Computed values

CuAlO2 (R3m, No. 160) / MACE-MPA-0 (machine-learned potential) / min. optical phonon freq. at Γ (imag. as negative) 101.3 1/cm